Simulation summary

[r²SCAN] K2Ni3Se4 (space group Fmmm): calculated band gap = 0.57 eV
[GGA-PBE] RuRh4Ga5 (space group C2/m): density = 10.28 g/cm³, energy above competing phases = -17 meV/atom, cohesive energy = 4.90 eV/atom, states at Fermi level = 0.22 per eV per atom